DFT results

- Ga$_{2}$Al$_{4}$N$_{5}$As (space group P3m1): PET-OMat-S (machine-learned potential) bulk modulus 142 GPa
- Ti$_{3}$NbRu$_{3}$Co (space group P4mm): DFT (r2SCAN) volume 14.5 Å³/atom